First-principles data

GaAl5PAs5 (space group Pm, No. 6) | PBE | formation enthalpy -0.48 eV atom⁻¹
PbGeO4 (space group Pmn21, No. 31) | MACE-MPA-0 (machine-learned potential) | formation enthalpy -1.30 eV atom⁻¹
NbWS3Se (space group P3m1, No. 156) | LDA (remark: doubtful: it includes the strain energy of another functional's geometry) | formation enthalpy -1.02 eV atom⁻¹
IrPtO4 (space group Cmmm, No. 65) | PBE | formation enthalpy -0.59 eV atom⁻¹
PbS (space group P63mc, No. 186) | LDA (remark: doubtful: it includes the strain energy of another functional's geometry) | formation enthalpy -0.50 eV atom⁻¹ [expt.: PbS (Fm-3m): formation enthalpy -100 kJ/mol (298 K)]
Cd3Hg3SeS2Te3 (space group Cm, No. 8) | PBE | formation enthalpy -0.38 eV atom⁻¹
Ta2AsP (space group Imm2, No. 44) | PBEsol | formation enthalpy -0.80 eV atom⁻¹
ZnAl2Se4 (space group I-4) | PBEsol (remark: doubtful: it includes the strain energy of another functional's geometry) | formation enthalpy -0.78 eV atom⁻¹